Simulation summary

[r²SCAN+rVV10] KBe2F5 in C2/c, No. 15: formation energy from the elements = -3.46 eV atom⁻¹
[r²SCAN] Cs7Fe4As4Br5 in P4/mmm, No. 123: mass density = 4.85 g/cm^3, E_hull (compound itself excluded from the hull) = 29 meV atom⁻¹, crystal binding energy relative to isolated atoms = 3.27 eV atom⁻¹, DOS(E_F) = 0.19 per eV per atom
[r²SCAN+rVV10] Cs2SrCaTh2Cl14 in Cmcm: total magnetic moment per atom = 0.00 μ_B/atom
[GGA-PBE] Ce2Ag8Al9 in R-3m, No. 166: computed E_gap = 0.00 eV
[r²SCAN] Na2CdSnS4 in I-4, No. 82: mass density = 3.15 g/cm^3, E_hull (compound itself excluded from the hull) = 27 meV atom⁻¹, crystal binding energy relative to isolated atoms = 3.24 eV atom⁻¹
[r²SCAN+rVV10] CsAgTe in Cmcm, No. 63: formation energy from the elements = -0.69 eV atom⁻¹
[r²SCAN+rVV10] Tl2SeBr4 in I4/mmm: volume = 33.8 Å³/atom
[derived from the RPA on formation and cohesion (on PBEsol's orbitals)] BaCeO3 (barium cerate) in Imma, No. 74: E_form(RPA) normalised by the number of O atoms = -5.62 eV
[r²SCAN] CuAu-ordered copper gallium disulfide: computed E_gap = 0.89 eV [expt.: CuGaS2 (chalcopyrite, I-42d): band gap = 2.4 eV (300 K)]
[HSE06] RbKS in Pnma: computed lowest direct bandgap = 3.41 eV
[PBEsol+U+V] Rb2MnPdCl6 in P4/mmm, element: Pd: mean Hubbard parameter U from linear-response calculations = 5.87 eV, average metal–ligand intersite Hubbard V from linear response = 0.76 eV, fraction of d character at the top of the valence band in PBEsol+U+V = 16 %
[r²SCAN] CsLiTe in P4/nmm, No. 129: total magnetic moment per atom = 0.00 μ_B/atom